Calculated properties

compound & space group & system & method & remark & result \\
\hline
cubic Rh7Ga & No. 225 & - & HSE12s & - & D(E) averaged from about 0.4 eV below to about 0.4 eV above EF 0.639 states/eV per atom \\
hexagonal YZnSn & No. 194 & - & DFT-LDA & - & D(E) averaged from about 0.4 eV below to about 0.4 eV above EF 0.207 states/eV per atom \\
tetragonal yttrium disilicide & - & Sb replacing Si, 1 in 36 & optB88-vdW & - & D(E) averaged from about 0.4 eV below to about 0.4 eV above EF 0.416 states/eV per atom \\
rhombohedral Ge2Se3 & No. 166 & P replacing Se (6-fold site), 1 in 21 & DFT-LDA & - & D(E) averaged from about 0.4 eV below to about 0.4 eV above EF 0.418 states/eV per atom \\
orthorhombic Fe3Co2Ni7 & No. 47 & Au replacing Ni (site 4 of 4), 14.3% Au & WC & - & D(E) averaged from about 0.4 eV below to about 0.4 eV above EF 0.883 states/eV per atom; spin polarisation in the vicinity of the Fermi level -58.48 %; total spin moment per cell 15.21 Bohr magnetons; maximum site-projected spin moment 2.773 Bohr magnetons \\
hexagonal Y3NiLiCuAl3 & No. 190 & - & r²SCAN & - & D(E) averaged from about 0.4 eV below to about 0.4 eV above EF 0.722 states/eV per atom \\
Co2Ni3Al5 & C2/m & - & GGA-PBEsol & - & D(E) averaged from about 0.4 eV below to about 0.4 eV above EF 0.591 states/eV per atom \\
orthorhombic Nb4CoAg2 & No. 65 & - & r2SCAN+rVV10 & - & D(E) averaged from about 0.4 eV below to about 0.4 eV above EF 0.958 states/eV per atom; ΔE_mix vs. P6/mmm Nb4Co3 and P6/mmm Nb4Ag3 74.23 meV/atom \\
Mg15Sc & P-6m2 & Zn substituting for Mg (site 3 of 5), 1 in 45 & SCAN+rVV10 & - & D(E) averaged from about 0.4 eV below to about 0.4 eV above EF 0.468 states/eV per atom \\
TiCu3Zn4 & P4/mmm & - & HSE & - & D(E) averaged from about 0.4 eV below to about 0.4 eV above EF 0.394 states/eV per atom \\
tetragonal Sc9ZrAl2 & No. 123 & In replacing Al, 1 in 4 & HSE & - & D(E) averaged from about 0.4 eV below to about 0.4 eV above EF 0.936 states/eV per atom \\
NbRhNi4 & F-43m & Ta substituting for Nb, 1 in 4 & mBEEF & - & D(E) averaged from about 0.4 eV below to about 0.4 eV above EF 1.004 states/eV per atom \\
tetragonal Ta2Co3Al3 & No. 115 & Fe replacing Co (next to 6 Al, 2 Co and 4 Ta), 1 in 12 & GGA-PBEsol & doubtful & D(E) averaged from about 0.4 eV below to about 0.4 eV above EF 0.983 states/eV per atom; spin polarisation in the vicinity of the Fermi level -5.27 %; total spin moment per cell 5.822 Bohr magnetons; maximum site-projected spin moment 2.003 Bohr magnetons \\
orthorhombic Pd2P & No. 36 & - & AM05 & - & D(E) averaged from about 0.4 eV below to about 0.4 eV above EF 0.357 states/eV per atom \\
Mo12PtSi3 & Pmmm & neutral C interstitial, 32-atom cell & MGGAC & - & D(E) averaged from about 0.4 eV below to about 0.4 eV above EF 0.487 states/eV per atom \\
monoclinic YPd6Cu6 & No. 12 & In replacing Pd (site 3 of 3), 1 in 12 & r2SCAN+SOC & - & D(E) averaged from about 0.4 eV below to about 0.4 eV above EF 0.346 states/eV per atom \\
rhombohedral Bi4SeS2 & No. 166 & neutral Se-site vacancy, 28-atom cell & r2SCAN+D3(BJ) & - & D(E) averaged from about 0.4 eV below to about 0.4 eV above EF 0.254 states/eV per atom \\
tetragonal Zr3In2Al & No. 123 & Tl replacing Al, 1 in 4 & WC & - & D(E) averaged from about 0.4 eV below to about 0.4 eV above EF 0.702 states/eV per atom \\
TaNbCo2Cu2 & Cm & neutral Cu vacancy (next to 1 Co and 5 Cu), 36-atom cell & HSE12s & - & D(E) averaged from about 0.4 eV below to about 0.4 eV above EF 0.726 states/eV per atom \\
orthorhombic Al5Ge & No. 65 & - & EV93 & - & D(E) averaged from about 0.4 eV below to about 0.4 eV above EF 0.404 states/eV per atom \\
trigonal NbMoSeTe3 & No. 156 & neutral antisite Mo on the Se sublattice, 24-atom cell & r2SCAN+rVV10 & doubtful & D(E) averaged from about 0.4 eV below to about 0.4 eV above EF 0.221 states/eV per atom; total spin moment per cell 0.000 Bohr magnetons; maximum site-projected spin moment 0.000 Bohr magnetons \\
trigonal Ta3NbTi2C6 & No. 156 & - & r²SCAN & - & D(E) averaged from about 0.4 eV below to about 0.4 eV above EF 0.315 states/eV per atom \\
monoclinic NiNb2S4Te2 & No. 12 & - & GGA-PBEsol & - & D(E) averaged from about 0.4 eV below to about 0.4 eV above EF 0.259 states/eV per atom \\
tetragonal BaPt2As2 & No. 139 & neutral Pt-site vacancy, 25-atom cell & HSE & - & D(E) averaged from about 0.4 eV below to about 0.4 eV above EF 0.326 states/eV per atom \\